compound; symmetry; system; method; result
GaN; -; Mn-for-Ga substitution complexed with an Al-for-Ga substitution, charge +1, spin 3/2, about C1 symmetry, nucleus: N with 1 Mn at 1.88 Å and 3 Ga at 2.00 to 2.01 Å, 1.88 Å from the atom with the most spin; HSE06; "¹⁴N isotropic hyperfine coupling constant -3.96 MHz; ¹⁴N dipolar HFCC A_dip (A∥ = A_iso + 2A_dip) -2.51 MHz; e²Qq/h (¹⁴N) 1.47 MHz; EFG asymmetry (Vxx − Vyy)/Vzz 0.33; site spin magnetisation (Voronoi-cell integration) -0.105 electrons; s-orbital spin population in the atom's PAW sphere -0.006 electrons"
wurtzite AlN; P63mc; Sc on Al's site next to a vacancy of N, charge -2, spin 1/2, about C1 symmetry, nucleus: N with 4 Al at 1.85 to 1.98 Å, 3.55 Å from the atom with the most spin; PBEsol on HSE06 geometries; "¹⁴N isotropic hyperfine coupling constant 22.2 MHz; ¹⁴N dipolar HFCC A_dip (A∥ = A_iso + 2A_dip) 2.04 MHz; e²Qq/h (¹⁴N) -0.28 MHz; site spin magnetisation (Voronoi-cell integration) 0.049 electrons"
h-BN; -; B on the N site complexed with B on the N site, at the measured lattice, charge +1, spin 1/2, about Cs symmetry, nucleus: N with 3 B at 1.40 to 1.42 Å, 2.51 Å from the atom with the most spin; PBEsol on HSE06 geometries; "¹⁴N isotropic hyperfine coupling constant 1.61 MHz; ¹⁴N dipolar HFCC A_dip (A∥ = A_iso + 2A_dip) 4.71 MHz; e²Qq/h (¹⁴N) 1.69 MHz; site spin magnetisation (Voronoi-cell integration) 0.088 electrons"
MgO; Fm-3m; N on O's site next to N on O's site, charge -1, spin 1/2, about D2h symmetry, nucleus: N with 6 Mg at 2.09 to 2.12 Å, part of the defect and with the most spin, mean of 2 alike; PBEsol on HSE06 geometries; "¹⁴N isotropic hyperfine coupling constant 12.3 MHz; ¹⁴N dipolar HFCC A_dip (A∥ = A_iso + 2A_dip) 19.4 MHz; e²Qq/h (¹⁴N) 3.49 MHz; site spin magnetisation (Voronoi-cell integration) 0.416 electrons"
β-Si3N4; P63/m; Mg-for-Si substitution complexed with a C-for-Si substitution, charge -1, spin 1/2, about C1 symmetry, nucleus: N with 2 Si at 1.70 Å, with the most spin; PBEsol on HSE06 geometries; "¹⁴N isotropic hyperfine coupling constant 20.1 MHz; ¹⁴N dipolar HFCC A_dip (A∥ = A_iso + 2A_dip) 26.3 MHz; e²Qq/h (¹⁴N) 3.38 MHz; site spin magnetisation (Voronoi-cell integration) 0.546 electrons"